| Compound | Symmetry | System | Functional | Remark | Result | lab value |
|---|---|---|---|---|---|---|
| (10-10) trigonal Nb2TaC3 surface | P-3m1, #164 | film 8.2 angstroms in thickness | PBEsol | - | surface energy σ 3.5 J/m2 | - |
| cubic RuMoSi | F-43m, #216 | - | PBEsol | - | ΔE_f -0.2 eV atom⁻¹ | - |
| L10 AgSbTe2 | - | - | LDA | - | density of states within about 0.4 eV of the Fermi energy 0.445 states/eV per atom | - |
| monoclinic GeSi2N4 | P2_1/m, #11 | - | LDA | - | unit-cell edge length a 7.689 angstrom; lattice parameter b 2.947 angstrom; c-axis lattice parameter 7.720 angstrom | - |
| (111) L12 InLa3 surface | Pm-3m, #221 | film 8.8 angstroms in thickness | r2SCAN | - | density of states within about 0.2 eV of the Fermi energy 1.212 states/eV per atom | - |
| cubic Na2S | - | - | PBE | doubtful: it includes the strain energy of another functional's geometry | ΔE_f -1.1 eV atom⁻¹ | formation enthalpy -364.8 kJ/mol, or -1.26 eV/atom (298 K) |
| trigonal Ga4TeSeS2 | P3m1, #156 | neutral point defect Va_S (site 1 of 2), 32-site supercell, all Δμ = 0 relative to the elemental phases | PET-OMAD-S+D3(BJ) (machine-learned potential) | - | ΔE_f 3.4 eV | - |
| NbMo3S8 | Pmm2 | neutral Nb-on-Mo antisite (site 2 of 3), 24-atom cell | r2SCAN+D3(BJ) | doubtful | density of states within about 0.4 eV of the Fermi energy 0.338 states/eV per atom | - |
| (001) cubic PtSiS surface | P2_13, #198 | film 11.7 angstroms in thickness | r2SCAN | - | E_vac − E_CBM 4.9 eV | - |
| monoclinic Ti2ZrHfSe8 | P2/m, #10 | - | LDA | doubtful: it includes the strain energy of another functional's geometry | ΔE_f -1.3 eV atom⁻¹ | - |
| Mg2SO | P4/mmm | (110) surface, 4.9 Å film | PBE0@PBE | - | calculated bandgap 5.2 eV | - |
| hexagonal VFe3Li2O8 | P6_3mc, #186 | neutral antisite vanadium on the iron sublattice, 28-site supercell, all Δμ = 0 relative to the elemental phases | PBEsol | doubtful | ΔE_f -3.3 eV | - |